Calculated properties

According to r2SCAN+rVV10, the reaction O-H* + AlMe3 → O-AlMe2* + CH4 (first ligand exchange) on OH/H-terminated Si(100)-(2×1) (one of each per dimer, all OH on the same side of the dimer row) (1.18 nm² cell) has a surface-normal dipole of the simulation cell at the TS minus that of the surface before reaction (positive outwards) of -0.06 e Å, a Hirshfeld net atomic charge of the reacting hydrogen in the activated complex of 0.10 e, a Hirshfeld net atomic charge of the reacting aluminum in the activated complex of 0.47 e, a Hirshfeld net atomic charge of the reacting carbon in the activated complex of -0.23 e and a μ_after − μ_before for the surface in this step (per cell, outward component, without any gaseous product) of -0.22 e Å.
At the r2SCAN+rVV10 level, the etch step (*O)2SiF2 + CH3F(g) → (*O)SiF3 + *OCH3 (CH3F breaking the Si-O back bond) on amorphous SiO2 slab carrying 4.1 F atoms per nm² of surface (at the Si that starts bonded to F at 1.56, F at 1.58, O at 1.60 and O at 1.61 Å, whose 1.61 Å bond breaks, 1.45 nm² cell) (remark: one patch of a glass that a learned potential made; one site of one small amorphous model; the surface is metastable, as it has a lower form) shows an out-of-plane dipole change per cell at the transition state (relative to the surface before reaction, positive outwards) of 0.26 e Å and a Δμ⊥ per cell (initial surface → adsorbed products, outward positive) of 0.04 e Å.